Computed values

According to DFT (PBE), CoPd [P63/mmc] has a calculated VBM–CBM gap of 0.00 eV. In the lab, Pd0.5Co0.5 (alloy) shows a band gap of 0 eV (metallic, no gap).
According to mBJ, BaPbZr2O6 [Cm] (-1.5% biaxial strain in the (100) plane) has a calculated VBM–CBM gap of 4.34 eV.
At the HSE06@PBE level, ZnAl2P2I2 [C2, #5] (+2% (001) biaxial strain) shows a calculated VBM–CBM gap of 1.68 eV.
At the HSE06@PBE level, cubic potassium borohydride [F-43m, #216] (+2% [110] uniaxial strain, lateral dimensions fixed) shows a calculated VBM–CBM gap of 7.45 eV.